kesterite-type Cu₂ZnSnS₄, Ag on the Sn site (Ag_Sn), substituted fraction x = 1/4 | HSE (remark: doubtful: it includes the strain energy of another functional's geometry) | substitution energy 3.3 eV
TiGeO4 (C2/m) | HSE12s | calculated smallest direct gap 5.269 eV
CaY₃Ag₄ (No. 123), neutral antisite Ag on the Y sublattice (Ag_Y) (site 2 of 3), 32 atoms per supercell, pure elements as reference | PET-OMat-S (machine-learned potential) | defect formation energy 1.0 eV
Y5AuTe4 (I4/m) | GGA-PBEsol | density of states within about 0.2 eV of the Fermi level 0.403 states/eV per atom
Ni3Au2CuSn6 (P-3m1) | r²SCAN | lattice constant a 4.084 Å | lattice constant c 15.72 Å
Hg₂Zn₃Se₅ (No. 8), neutral Se self-interstitial (Seᵢ), 30 atoms per supercell, pure elements as reference | SevenNet-l3i5 (machine-learned potential) | defect formation energy 1.4 eV
Sr2Pd3Ge (R-3m), neutral Ge-on-Pd antisite, 24-atom cell, from the pure elements | SevenNet-0 (machine-learned potential) | defect formation energy 0.5 eV
MgZn₇O₈ (No. 5), neutral missing O atom (V_O) (site 2 of 4), 32-site supercell | r²SCAN | mean outward shift of the defect site's first shell of neighbours -0.213 Å | largest shift of a host atom 0.230 Å
Cs₂PtF₄Cl₂ (No. 139), (100) face, 10.4 Å thick layer | HSE12 | electron affinity 4.0 eV
Pd₉PtAl₄ (No. 1), close dopant pair | r²SCAN (remark: doubtful: the reference from which the result counts may be unsound) | interaction energy of the pair (negative for attraction) 0.170 eV
Al₃N₂As (No. 186) | EV93 | density of states within about 0.4 eV of the Fermi level 0.096 states/eV per atom
Ti5TaN6 (C2/m), (010) surface, 4.5 Å film | r²SCAN+D3(BJ)-ATM+SOC | density of states within about 0.2 eV of the Fermi level 0.563 states/eV per atom
RbLiSnF6 (P312) | HSE12 | mean electron mass 0.70 electron masses
CoAu₂CuSn₄ (No. 156), (112̄0) face, 6.2 Å thick layer | GGA-PBEsol | calculated band gap 0.0 eV
In₃AlSe₆ (No. 8), Hg on the In site (Hg_In) (4-fold site), substituted fraction x = 1/12 | rVV10 | substitution energy 1.6 eV
Zn₂SnGeAs₄ (No. 82) | LDA | volume 24 Å³ per atom
MgAg₈Sn₂ (No. 12), (110) face, 7.9 Å thick layer | HSE12s | density of states within about 0.2 eV of the Fermi level 0.360 states/eV per atom
Al₂VO₅ (No. 63), (001) face, 14.3 Å thick layer | r²SCAN+D3(BJ)-ATM | density of states within about 0.2 eV of the Fermi level 0.089 states/eV per atom | spin polarisation near the Fermi level 100 % | largest spin moment on one atom 0.911 μB
TiPtAu7 (Imm2) | SevenNet-0 (machine-learned potential) (remark: doubtful: it relaxed to a cell whose proportions differ from the given one's by over 8%) | volume 17 Å³ per atom
chalcopyrite AgInTe₂, Mn on the Ag site (Mn_Ag), substituted fraction x = 1/8 | GGA-PBEsol | net spin moment of the cell 4.081 μB | largest spin moment on one atom 3.941 μB
ReO₃ (No. 191), (101̄0) face, 9.3 Å thick layer | GGA-PBEsol | density of states within about 0.2 eV of the Fermi level 0.368 states/eV per atom
Mg₂HgSe₃ (No. 9) | r²SCAN+SOC | hole mass (harmonic mean over directions) 0.454 m_e
HfPTe (No. 71), (010) face, 11.1 Å thick layer | r²SCAN | density of states within about 0.2 eV of the Fermi level 0.082 states/eV per atom
Pb₂SeTe (No. 25), neutral missing Te atom (V_Te), 32 atoms per supercell, pure elements as reference | r²SCAN | defect formation energy 2.1 eV